Crystal	Case	Method	Remark	q_Bader summed over the atoms from the gas (adsorbed product state) [e]
α-cristobalite SiO2(101) with 4.9 NH2 per nm²	etch step (*O)2SiF2 + HF(g) → (*O)SiF3 + *OH (HF breaking the Si-O back bond; once the site has reacted with 1 HF), supercell cross-section 1.63 nm²	r2SCAN+rVV10	the surface is metastable, as it has a lower form; charges from the smooth valence density	-0.10